According to PBEsol+DMFT at 600 K, cubic thallium metavanadate (#221) (double counting: following, bands: pbesol, kelvin: 600) has a DMFT magnetic-ion character of the band-edge states (lesser of the two edge values, 0 if there is no gap or a broad band defines it) of 0.00 %.
At the r2SCAN level, trigonal Al₂As₃F₁₅ (#157) shows a G of 14 GPa and a modulus of elasticity of 36 GPa.
According to r2SCAN, cubic Co-Sn compound Co₃Sn₇ (#229) has a formation enthalpy of 0.1 eV/atom.
According to r2SCAN, the (110) facet of monoclinic zirconium vanadium chromium arsenide (Zr₄V₃CrAs₄) (#11) has a workfunction of 3.7 eV.
At the r²SCAN+U level, monoclinic calcium yttrium titanium oxide (CaY₂Ti₂O₇) (#8) shows an atomic volume of 12 Å³/atom.
At the r²SCAN+rVV10 level, trigonal cobalt manganese selenide (Co₃MnSe₄) (#164) shows a density of 6.36 g cm⁻³, an energy relative to competing phases of 226 meV per atom, an energy of cohesion of 3.89 eV/atom and a density of states at the Fermi level of 0.37 per eV per atom.
At the r2SCAN level, the tetragonal Mn-Pd compound Mn₄Pd(231) surface (#87) shows a surface energy per unit area of 1.8 J/m^2.
At the r2SCAN level, tetragonal calcium copper nickel nitride (Ca₂CuNiN₂) (#136) shows a bulk elastic modulus of 108 GPa.
At the r²SCAN+rVV10 level, TiVO4(NO3) (Pmmn) shows an atomic volume of 14 Å³/atom.
At the r²SCAN+U level, orthorhombic CoFeSc₂GaO₇ (#51) shows a spin-spiral stabilization energy relative to the most stable collinear configuration of 4.1 meV per magnetic atom, a real-space periodicity of the spiral magnetic order of 9 Å, a deviation from collinearity of the nearest mutually rotated spins in the spin spiral of 69 deg and a spin-spiral rotation angle per unit length of 418 ° per nm.
According to r2SCAN, cubic Mg-Fe-Ir compound MgFeIr₂ (#225) has a formation enthalpy of -0.3 eV/atom.
At the r²SCAN+rVV10 level, MgPdInSb3 (P3m1) shows an atomic volume of 27 Å³/atom.
At the r2SCAN level, cubic Li₇AsO₂ (#227) shows an atomic volume of 11 Å³/atom.
At the PBEsol level, the triclinic Al₂Ge₂O₇(111̄) surface (#1) (remark: may be polar) shows a surface energy per unit area of 1.2 J/m^2.
According to r2SCAN, Ta4CuC3 (P63/mmc) has a formation enthalpy of -0.5 eV/atom.
According to r2SCAN, monoclinic barium gadolinium oxide (BaGdO) (#11) has an atomic volume of 35 Å³/atom.